LDA predicts that Cu2MnSiS3Se (Cm) has a net magnetization of 0.62 Bohr magnetons per atom.

rev-vdW-DF2 gives SnAt2 (P63mc) a V/N of 43.1 Å³ per atom.

PBEsol predicts that Al5N3As2 (R3m) has a heat of formation of -0.73 eV per atom.

PBEsol gives Al5PAs3Sb (C2) (C2 order with 50% unlike pairs) a calculated bandgap energy of 1.15 eV.

PBEsol gives NbMnFe (Imma) an electronic density of states near the Fermi level (within about 0.2 eV) of 1.276 states/eV per atom.

HSE06 predicts that K4NiPdSe4 (C2/m) (on the lattice of K4NiPdTe4) has a calculated E_g (direct) of 2.060 eV.

rVV10 predicts that PbH3F2NOS (P-1) (at 0.5 GPa) (remark: doubtful) has a m_h* (harmonic average over directions) of 3.740 m₀.

LDA predicts that CaInBr3 (Pnma) has a V/N of 29.4 Å³ per atom.

HSE06 predicts that Rb2AgBr7 (I4/mmm) has a calculated bandgap energy of 1.31 eV.

EAM (force field) predicts that Co4Ni3 (I4/mmm) has a bulk modulus K of 179 GPa.

PET-MAD-S 1.6 (machine-learned potential) gives Tl2NaLaF6 (I4/m) a V/N of 18.2 Å³ per atom.

r2SCAN predicts that Cr2OSeBr2 (Pmmn) (at 1 GPa) has a highest spin moment of any atom of 2.878 μB.

PBEsol predicts that Li4SnSiS6 (P1) (+1.5% uniaxial strain along [100]) has a calculated E_g (direct) of 2.391 eV.

r2SCAN gives Sr2FeTaO6 (P4/mmm) (+1% biaxial strain in the (001) plane) a net magnetization of 0.47 Bohr magnetons per atom.

r2SCAN gives FeRhIr4 (Amm2) an electronic density of states near the Fermi level (within about 0.2 eV) of 1.025 states/eV per atom, a spin polarization around the Fermi energy of 14.02 % and a highest spin moment of any atom of 3.150 μB.

PBEsol gives Zn2SnGeN4 (Pmn2_1) (+1.5% biaxial strain in the (010) plane) a m_h* (harmonic average over directions) of 0.254 m₀, a strain-induced change in total energy of 5.248 meV per atom and a mean in-plane stress σ_∥ (positive = tensile) of 4.622 GPa.

RS-DDH predicts that CaSnCl4 (C2/m) has a calculated E_g (direct) of 4.804 eV.

PBEsol gives CuAl3As2S2 (P-4m2) an electron band mass of 0.20 m₀.

PBEsol predicts that Ca5P8 (C2/m) has a m_h* (harmonic average over directions) of 0.551 m₀.

HSE06 gives NaS (Cmce) (+2.25% shear strain between [100] and [010]) an electron band mass of 0.62 m₀.

MVS predicts that Mg3Cu2Zn2P4 (P-3m1) (-2.4% uniaxial strain along [11-20], other dimensions held) has an electronic density of states near the Fermi level (within about 0.4 eV) of 0.043 states/eV per atom.

AM05 predicts that Pd2B (Pnnm) has an electronic density of states near the Fermi level (within about 0.2 eV) of 0.278 states/eV per atom.

PET-MAD-S 1.6 (machine-learned potential) predicts that HgSiCl6 (R-3) has a lowest Γ-point phonon frequency excluding acoustic modes (imaginary reported as negative) of 33.51 cm^-1.

SevenNet-0 (machine-learned potential) gives RbK3I4 (Cmmm) a V/N of 48.0 Å³ per atom.

PBEsol gives YScSe (P4/nmm) (-0.8% biaxial strain in the (001) plane) a V/N of 20.8 Å³ per atom.

SCAN predicts that InAl3PAs3 (Pmm2) has a V/N of 23.4 Å³ per atom.

PBEsol gives Pt2In (P63/mmc) (at 15 GPa) a V/N of 15.6 Å³ per atom.

r2SCAN gives Ca2Ni6SnC (R-3m) (+1.2% biaxial strain in the (0001) plane) a calculated bandgap energy of 0.00 eV.

HSE06 predicts that ordered Pd5Se0.5S3.5 (P1) (+2% uniaxial strain along [010]) has a calculated bandgap energy of 0.00 eV.

MACE-MPA-0+D3(BJ) (machine-learned potential) predicts that perovskite YGaO3 (remark: without LO-TO splitting) has a top zone-centre optical mode of 657 cm^-1.

vdW-DF2 predicts that CdGa4Sb4S (R3m) has a V/N of 32.1 Å³ per atom.

RPA@r²SCAN gives Nb3VAu2 (P1) a ΔE vs. Amm2 order of 7.369 meV per atom.